| crystal | symmetry | method | formation enthalpy [eV atom⁻¹] |
|---|---|---|---|
| AlIn2P3 | P-3m1, #164 | PET-OMAD-S (machine-learned potential) | -0.12 |
| SnGeO4 | P-421m | PBEsol | -1.73 |